Within DFT-r2SCAN, a neutral missing Nb atom (site 2 of 2) in N5 Nb3 Ta2 in P-6m2 (calculated in a cell of 40 atoms) is found to have an electronic density of states near the Fermi level (within about 0.4 eV) of 0.192 states/eV per atom.
Within DFT-PBEsol, a Ga2 N1 P1(11-20) slab in P3m1 (slab thickness = 3.5 Å) is found to have an electron affinity (EA) of 3.25 eV.
Cd1 La2 Mg7 in C222 was studied in DFT-PBEsol, where its electronic density of states near the Fermi level (within about 0.4 eV) equals 0.712 states/eV per atom.
Within r²SCAN+D3(BJ), Mo2 Re1 Se8 W1 in Imm2 is found to have an electronic density of states near the Fermi level (within about 0.4 eV) of 0.211 states/eV per atom.
Within PBE+D3(BJ), a Bi dopant on a Mo site in Mo1 S4 Ta1 in P-6m2 (1 out of 4) is found to have a lattice parameter a of 3.327 Å, a unit-cell edge length c of 11.88 Å, a doped-site bond distance d$_{avg}$, averaged over the 6 nearest neighbours of 2.648 Å and a volumetric strain based on volume per atom of 5.261 %.
Within SCAN, a Ga dopant on a Sn site in Si3 Sn1 in Pmma (x_Ga = 25%) is found to have an electronic density of states near the Fermi level (within about 0.4 eV) of 0.062 states/eV per atom.
Within PBE+D3(BJ), a nanosheet of Pt1 Se4 Sn1 in P2/m (2-layer slab) is found to have a valence band maximum below the vacuum level of 5.30 eV.
A nanosheet of rhombohedral antimony selenide (2-layer slab) was studied in PET-MAD-S 1.6+D3(BJ) (machine-learned potential), where its cleaving energy equals 0.37 J m-2.
a Co2 Mn1 P2 W1(100) slab in Pmn2$_{1}$ (slab thickness = 5.3 Å) was studied in SevenNet-l3i5 (machine-learned potential), where its surface energy equals 1.96 J m-2.
Cd3 Mg6 O10 Zn1 in Pm was studied in DFT-PBE (remark: doubtful), where its harmonic average of the effective mass of holes over crystal directions equals 1.256 m₀.
Within DFT-PBE, an Ir1 Mn3(10-10) slab in P6$_{3}$/mmc (slab thickness = 13.4 Å) (remark: doubtful) is found to have an electronic density of states near the Fermi level (within about 0.2 eV) of 1.019 states/eV per atom.
The (001) surface of ZrTiO4 in P21 (10.1 Å film) was studied in vdW-DF-cx (remark: doubtful: it includes the strain energy of another functional's geometry), where its surface energy equals 2.62 J m-2.
Within PBE+D3(BJ), As2 Br2 S1 Se1 in P2$_{1}$/m is found to have an average distance from Br to its 2 nearest neighbors of 2.795 Å.
Within DFT-PBEsol, a Fe1 La2 O2 S2(010) slab in C2/m (slab thickness = 3.9 Å) is found to have a valence band maximum below the vacuum level of 3.10 eV.
The (110) face of zinc oxide (ZnO) in F-43m (slab thickness = 8.2 Å) was studied in DFT-PBE, where its valence band maximum below the vacuum level equals 5.96 eV. Experimentally, ZnO (P63mc) has an ionisation energy of 8 eV (approximate).
The (010) face of copper germanium selenide (Cu$_{2}$GeSe$_{3}$) in Cc (slab thickness = 17.6 Å) was studied in DFT (LDA) (remark: doubtful: it includes the strain energy of another functional's geometry), where its surface energy equals 0.56 J m-2.
The (001) face of yttrium niobate (YNbO$_{4}$) in P2/c (slab thickness = 10.5 Å) was studied in HSE06@PBE, where its electron affinity (EA) equals 2.77 eV.
Within HSE06@PBE, a nanosheet of Mo1 O6 W1 in Pmn2$_{1}$ (2-layer slab) is found to have a calculated minimum direct band gap of 3.774 eV.
The (110) surface of TiCoCuAl in P4mm (6.0 Å film) was studied in DFT-PBEsol, where its calculated band-gap energy equals 0.00 eV.
Within rev-vdW-DF2, Cl1 Ge2 N1 in Pmn2$_{1}$ is found to have a lattice parameter a of 3.362 Å, a lattice parameter b of 10.06 Å, a unit-cell edge length c of 4.210 Å, a ρ$_{calc}$ of 4.540 g/cm3, an average nearest-neighbor distance ⟨d$_{NN}$⟩ of 2.151 Å and a mean interlayer distance of 10.06 Å.
A nanosheet of As3 Ge2 P3 Si4 was studied in PET-OMAD-S (machine-learned potential), where its E$_{mix}$ (reference: Ge$_{2}$AsP and Si$_{2}$AsP sheets of the same type) equals 9.684 meV/atom.
Be3 S1 Se3 Zn1 in R3m was studied in PBEsol+D3(BJ)+U, where its CBM effective mass equals 0.38 m₀.
Within DFT-PBE, a Ni1 Si2 Zr1(100) slab in Pmn2$_{1}$ (slab thickness = 5.8 Å) is found to have a work function φ of 4.12 eV.
a Ge2 Pb1 Si1(11-20) slab in P3m1 (slab thickness = 8.3 Å) was studied in DFT-PBE, where its valence band maximum below the vacuum level equals 4.49 eV.